Calculated properties

| Formula | Space group | Method | Calculated bandgap [eV] |
|---|---|---|---|
| Pd2AgSn | Fm-3m, #225 | PBE | 0.00 |